Simulation summary

| formula | method | remark | hole barrier [eV] |
|---|---|---|---|
| ZrO2 with a TcZr overlayer | r2SCAN with HSE06 band edges | a learned potential made the glass; doubtful | 4.049 |
| SiO2 with a MoRu overlayer | r2SCAN with HSE06 band edges | a learned potential made the glass; doubtful | 5.132 |
| largely disordered Cu3La on amorphous HfSiO4 with 7 O/nm² between them | r2SCAN with HSE06 band edges | a learned potential made the glass; doubtful | 4.911 |
| HfO2 with a crystalline MoRe overlayer, with 2 O/nm² at the interface | r2SCAN with HSE06 band edges | a learned potential made the glass; doubtful | 3.587 |